Crystal, Symmetry, System, Method, Remark, Result
Sn4NiAu3, "P-3m1, No. 164", -, MACE-MPA-0 (machine-learned potential), -, minimum optical phonon frequency ω_min at the Γ point (imaginary modes negative) 40.80 cm⁻¹
SnGe, F-43m, -, GGA-PBE, doubtful, N(E) within ~0.2 eV of E_F 0.056 states/eV per atom
NbSi7C8, "P3m1, No. 156", -, PET-OMat-S (machine-learned potential), -, cell volume per atom 11 A^3/atom
MoMgPb2O6, "I4/m, No. 87", -1% isotropic strain within the (001) plane, DFT-LDA, -, energy difference ΔE with respect to the unstrained lattice 1.625 meV atom⁻¹; average in-plane stress (tensile positive) -2.182 GPa